{"compound": "zinc-blende ZnSe", "space_group": "F-43m, no. 216", "system": "zinc-site vacancy next to lithium on the zinc site, charge -1, atom: Se with 1 Se at 2.43 Å and 2 Zn at 2.49 Å, 1.9 Å from the defect", "method": "r2SCAN ΔSCF", "remark": "such values missed their lab check, which had only other elements; less sure, as charge may have moved towards the hole", "core-level Se 3d binding-energy shift (relative to the perfect crystal) [eV]": 0.19, "final-state (screening) part of the Se 3d shift (relative to the perfect crystal) [eV]": -0.23}